DFT results

* rhombohedral Ti₂PSe₂ [R3̄m]: r2SCAN+rVV10 ρ_calc 4.94 g/cm³, energy above the lowest-energy combination of other phases 14 meV atom⁻¹, cohesive energy 5.06 eV/atom, total density of states (TDOS) at EF 0.40 per eV per atom
* NaNiO2 [Cc]: r2SCAN+U ρ_calc 4.79 g/cm³, energy above the lowest-energy combination of other phases 39 meV atom⁻¹ [experimental value: NaNiO2 (monoclinic low-temperature form, C2/m): density = 4.72 g/cm³]
* Mg2TiO3(TeO3) [R-3]: r2SCAN+rVV10 ρ_calc 4.30 g/cm³, energy above the lowest-energy combination of other phases 20 meV atom⁻¹, cohesive energy 5.42 eV/atom
* rhombohedral Al₂Fe₁₅Y₂ [R3̄m]: r2SCAN meta-GGA ρ_calc 6.67 g/cm³, energy above the lowest-energy combination of other phases 60 meV atom⁻¹, cohesive energy 4.54 eV/atom, total density of states (TDOS) at EF 0.61 per eV per atom
* rhombohedral Ge₂As [R3̄m]: rev-vdW-DF2 ρ_calc 5.22 g/cm³, energy above the lowest-energy combination of other phases 33 meV atom⁻¹, total density of states (TDOS) at EF 0.08 per eV per atom
* orthorhombic VOF (vanadium(III) oxyfluoride) [Ama2]: r2SCAN+rVV10 ρ_calc 4.41 g/cm³, energy above the lowest-energy combination of other phases 20 meV atom⁻¹, cohesive energy 5.88 eV/atom, total density of states (TDOS) at EF 0.14 per eV per atom [experimental value: VOF (rutile, P42/mnm): density = 4.46 g/cm³ (directly observed density)]
* BiOF [R-3m]: GGA-PBE ρ_calc 8.41 g/cm³, energy above the lowest-energy combination of other phases 8 meV atom⁻¹, cohesive energy 4.06 eV/atom [experimental value: BiOF (zavaritskite, P4/nmm): density = 9 g/cm³ (synthetic)]
* CeSc4Al5 [R-3m]: r2SCAN meta-GGA ρ_calc 3.70 g/cm³, energy above the lowest-energy combination of other phases 39 meV atom⁻¹, cohesive energy 4.22 eV/atom, total density of states (TDOS) at EF 0.38 per eV per atom